rev-vdW-DF2 run on Ta5W4Ru (P4/mmm), (110) surface, 9.0 Å film finished: theoretical energy band gap = 0.00 eV
HSE06 run on Ru₂Co₃ (100) (C2/m), 10.9 Å thick film finished: theoretical energy band gap = 0.00 eV
HSE06 run on NaAgN2O4 (Fdd2), (100) surface, 7.7 Å film finished: theoretical energy band gap = 3.78 eV
OFR2 run on MgScTi4Ni6 (I4/mmm) finished: theoretical energy band gap = 0.00 eV